Simulation summary

1. single Sn atom on freestanding pristine graphene: rev-vdW-DF2 on r2SCAN+rVV10 geometries (remark: the same calculation in r2SCAN+rVV10 missed its lab check) binding energy (at its deepest site, against the free atom, positive if bound) 0.47 eV, energy relative to the free atom (at the transition state for passing through) 10.05 eV
2. otherwise H-covered 4H-SiC(000-1), reaction SiHCl(g) → SiHCl* (addition to dangling bonds; the Si atom bridges the two sites) at two neighbouring top atoms (bare C and bare C), 0.98 nm² cell: r2SCAN+rVV10 zero-point correction to the reaction energy (from the separated reactants to the product) 0.13 eV
3. surface-bound Si(CH3)(OC(CH3)(CHC(CH3)(O))) on Ir(111): rev-vdW-DF2 longest C-C bond length within the adsorbate 1.56 Å
4. β-Si3N4(0001) with 6.0 NH2 and 6.0 NH per nm², loss peak (mostly the scissor of NH2 bonded to two Si) in the infrared difference spectrum (after less before, reacting groups only, field normal to the surface, 20 cm-1 line width) of the step N-MoCl4* + NH3 → N-MoCl3(NH2)* + HCl (earlier: MoCl5 binds at N-H and loses Cl as HCl; one surface proton had also moved), 1.5 nm² cell: r2SCAN+rVV10 (remark: such values missed their lab check in r2SCAN+rVV10; the product may have lower forms) harmonic wavenumber 1580 cm-1
5. SiH2Br adsorbed on the Si-terminated Mo3Si(110) surface: optB88-vdW//rev-vdW-DF2 (remark: the same calculation in rev-vdW-DF2 missed its lab check) formation energy (against SiH4(g), HBr(g) and H2(g)) -2.00 eV
6. the reaction CHNH* → CNH* + H* on Al-terminated Al3Ta(110): rev-vdW-DF2 (remark: this method missed its lab check) activation barrier from the adsorbed reactant 1.41 eV
7. amino-functionalized HfO2(001) (monoclinic phase, μ-NH2 coverage 3.8/nm², μ-OH coverage 3.8/nm²), inhibitor layer of aniline (bound by aniline + NH2* → C6H6N* + NH3), 1.06 nm² supercell, coverage of 0.9 molecules/nm²: r2SCAN+rVV10 (remark: the slab has a lower form) mean length of the N-Hf bonds to the surface 2.28 Å, mean Bader charge of a molecule's largest adsorbed fragment -0.64 e, change in the cell's dipole moment from the uninhibited surface (positive if its positive end points outward) -0.25 e Å
8. aqueous cleavage of the Si-H bond of Si(SiH3)(PH2)(OH)-H (a cluster model of silicon with phosphorus) by F⁻, 3 additional explicit water molecules, 1 M etchant, associative mechanism: PBE0-D3(BJ)/SMD//B3LYP-D4 (remark: this method missed its lab check; rough, as its top isn't a saddle) Gibbs energy barrier at 25 °C (largest rise from the reactants or any minimum reached first) 81.7 kJ/mol, log10 of the Eyring rate per bond in s⁻¹ (25 °C, 1 mol/L of etchant) -1.5
9. Ga-Zn-O in the amorphous phase (Ga:Zn at. ratio 1:5), Zn atom (bonded to 4 O; 2.51 Å from the defect) (the higher in coupling of 2 such) at interstitial H (charge -1; as a hydroxyl; nearest metals Zn at 2.5 Å, Zn at 2.5 Å, Zn at 2.6 Å, Zn at 2.6 Å and Zn at 3.1 Å): r²SCAN (remark: such values missed their lab check; a learned potential made the glass; metals trap two of the electrons, and in HSE06 such forms are almost never as stable as charge +1; includes a lasting rearrangement of the glass; the sign means little, as η is near 1) quadrupole coupling C_Q of ⁶⁷Zn 26.0 MHz, field-gradient asymmetry η 0.90
10. methyl-terminated amorphous SiO2 with residual OH (2.8 Si-CH3 and 1.4 OH per nm²), a model of SiOCH, reaction [C6H14Si]H* + RuO4 → [C6H14Si]ORuO2(OH)* at a full inhibitor layer of butyl(dimethylamino)dimethylsilane (bound by SiMe2(nBu)(NMe2) + H* → SiC6H15* + C2H7N; 0.7 per nm²), simulation cell cross-section 1.45 nm²: HSE06-D3(BJ)//r2SCAN+rVV10 (remark: not checked against measurements; its electronic state is in doubt; one patch of a glass that a learned potential made; the slab may have a lower form) transition-state energy (relative to the separated reactants) 0.51 eV, activation barrier (from the adsorbed state) 1.03 eV
11. gas-phase dissociative ionization e⁻ + IrCp(CO)(PMe3) → IrCp(CO)⁺ + PMe3 + 2 e⁻: ωB97M-V//ωB97X-D3(BJ) (remark: not checked against measurements) thermochemical threshold energy at 0 K 9.96 eV
12. aqueous conversion of [CrF(H2O)5]⁺ (octahedral, quintet) to [CrF(H2O)3]⁺ (square planar, quintet), water in the balanced reaction taken as liquid: PBE0-D3(BJ)/SMD//B3LYP-D4 with no outer waters (remark: not checked against measurements) standard Gibbs energy change at 25 °C -6.0 kJ/mol